DFT results

Cr$_2$SbTe$_2$ [No. 194] | r²SCAN (remark: doubtful: it includes the strain energy of another functional's geometry) | E$_{form}$ -0.29 eV atom⁻¹
HfTi3Si4 [Pm] | PBEsol | E$_{form}$ -0.84 eV atom⁻¹
TaNbW$_2$Se$_8$ [No. 6] | PBEsol | E$_{form}$ -0.43 eV atom⁻¹
HfTi$_2$Nb$_3$N$_6$ [No. 12] | PBEsol | E$_{form}$ -1.54 eV atom⁻¹
SrSiS$_2$F$_2$ [No. 31] | LDA (remark: doubtful: it includes the strain energy of another functional's geometry) | E$_{form}$ -2.12 eV atom⁻¹
ScAuZr$_2$O$_6$ [No. 121] | SevenNet-l3i5 (machine-learned potential) | E$_{form}$ -2.56 eV atom⁻¹
Sn5C3Ge2 [R3m] | PBE | E$_{form}$ 0.64 eV atom⁻¹
AlGaP$_2$Se$_8$ [No. 5] | r²SCAN | E$_{form}$ -0.37 eV atom⁻¹
SiAs$_2$O$_7$ [No. 176] | MACE-MPA-0 (machine-learned potential) | E$_{form}$ -1.70 eV atom⁻¹
rock-salt SiC [Fm-3m] | LDA | E$_{form}$ 0.41 eV atom⁻¹ [expt.: SiC (phase not stated): formation enthalpy -65.3 kJ/mol (298 K, marked uncertain)]
La$_3$Mn$_4$Ni$_9$B$_2$ [No. 191] | PBE | E$_{form}$ -0.28 eV atom⁻¹
AuPdNi$_2$ [No. 119] | PET-OMat-S (machine-learned potential) | E$_{form}$ 0.05 eV atom⁻¹
La$_5$YO$_9$ [No. 156] | PBEsol | E$_{form}$ -3.53 eV atom⁻¹
ScIrPd [Imma] | PBE | E$_{form}$ -0.65 eV atom⁻¹
CdSn$_3$Te$_4$ [No. 215] | PBEsol | E$_{form}$ -0.01 eV atom⁻¹
Rb$_2$PtSi$_2$ [No. 164] | PBE | E$_{form}$ -0.05 eV atom⁻¹